At the r2SCAN+rVV10 level, C12H17Cl2N2O3Re (P1, No. 1) shows an energy separation ΔE to the next valence band of 0.01 eV.

According to r2SCAN+rVV10, C18H28N2O2 (P-1, No. 2) has an energy separation ΔE to the next valence band of 0.78 eV.

At the r2SCAN meta-GGA level, lisiguangite (PtCuBiS3) shows an energy separation ΔE to the next valence band of 0.02 eV.

According to r2SCAN meta-GGA, cadmium metatitanate (Pmc21, No. 26) has an energy separation ΔE to the next valence band of 0.02 eV.

At the r2SCAN meta-GGA level, strontium niobium oxynitride (Ima2, No. 46) shows an energy separation ΔE to the next valence band of 0.80 eV.

At the r2SCAN meta-GGA level, NaGaOS (Pmc21) shows an energy separation ΔE to the next valence band of 0.00 eV.

According to r2SCAN meta-GGA, BiLiCs2F6 (Fm-3m, No. 225) has an energy separation ΔE to the next valence band of 1.65 eV.

At the r2SCAN meta-GGA level, TiSc3Ag3Se8 (R-3m, No. 166) shows an energy separation ΔE to the next valence band of 0.00 eV.

According to r2SCAN meta-GGA, Dion–Jacobson Nb2LaRbO7 (P4/mmm, No. 123) has an energy separation ΔE to the next valence band of 0.00 eV.

According to r2SCAN+rVV10, LaSrBr5 (P21/m, No. 11) has an energy separation ΔE to the next valence band of 0.14 eV.

According to r2SCAN meta-GGA, CdHg2F6 (P42/mnm, No. 136) has an energy separation ΔE to the next valence band of 0.13 eV.

At the r2SCAN meta-GGA level, Cd(BF4)2 (C2/c) shows an energy separation ΔE to the next valence band of 0.00 eV.

At the r2SCAN+rVV10 level, C4H6ClN3O5 (Pca21) shows an energy separation ΔE to the next valence band of 0.00 eV.

According to r2SCAN meta-GGA, Tl2TiI6O18 (R-3, No. 148) has an energy separation ΔE to the next valence band of 0.08 eV.

According to r2SCAN meta-GGA, NbAg7S6 (P1, No. 1) has an energy separation ΔE to the next valence band of 0.09 eV.

At the r2SCAN meta-GGA level, VAlMg2O6 (R3, No. 146) shows an energy separation ΔE to the next valence band of 0.00 eV.